Simulation summary

| Compound | Space group | Functional | Root mean square Fermi speed [×10⁶ m/s] | Coupling weighted logarithmic mean phonon energy [meV] | Coupling weighted root mean square phonon energy [meV] | Lambda times mean square phonon energy [meV²] | Phonon energy below which half of lambda lies [meV] | Highest phonon energy [meV] |
|---|---|---|---|---|---|---|---|---|
| orthorhombic SmNiSi₂ | No. 63 | DFT-r2SCAN | 0.61 | 21 | 26 | 270 | 20 | 50 |